[r2SCAN+U] AlFeF₆(11-20) slab (R-3, rhombohedral), outermost layer F, subsurface F, F and FeAl, from the bulk band edges: IP = 11.85 eV
[r2SCAN+rVV10 with HSE06 band edges] beta-NaFeO2-type lithium selenoindate, Li_In defect: (−1/−2) CTL above the VBM = 1.44 eV, (−1/−2) CTL below the CBM = 1.22 eV
[r²SCAN] GaVCo₂(111) slab (Fm-3m, cubic), outermost layer a half layer of Ga, subsurface Co: perpendicular relaxation of the outermost gallium atoms away from the slab's central plane = -0.11 Å
[r²SCAN] hexagonal lanthanum sesquioxide, Si_La–Si_La complex: pair binding energy for (Si_La–Si_La)⁺² formed from Si_La⁺¹ + Si_La⁺¹ (> 0 is attractive) = -0.06 eV, pair binding energy for (Si_La–Si_La)⁰ formed from Si_La⁻¹ + Si_La⁺¹ (> 0 is attractive) = 0.74 eV